r²SCAN gives the (111) surface of GeSi64 (P-43m) (top layer 16 Si, then 15 Si and, on the other side, top layer Ge, then 16 Si) a mean surface energy of 1.42 J/m² and a mean tensile surface stress averaged over directions of 0.4 N/m.

r²SCAN+rVV10 predicts that the (0001) surface of CuGeAsTe (R3m) (top layer As, then Ge and, on the other side, top layer Cu, then Te) has a mean surface energy of 0.59 J/m² and a mean tensile surface stress averaged over directions of -0.7 N/m.

r²SCAN gives the (0001) surface of Ho2In (P63/mmc) (top layer Ho, then HoIn and, on the other side, top layer HoIn, then Ho) a mean surface energy of 1.18 J/m² and a mean tensile surface stress averaged over directions of 1.1 N/m.

r²SCAN predicts that the (110) surface of La2Ni5C3 (P4/mbm) (top layer C, then La2C2 and, on the other side, top layer 2 Ni, then La) has a mean surface energy of 1.95 J/m² and a mean tensile surface stress averaged over directions of 1.9 N/m.